Computed values

Calculations on Li$_{7}$CuAl$_{8}$O$_{16}$ [No. 166] with HSE06 yield a mean atomic volume of 8.2 Å³ per atom.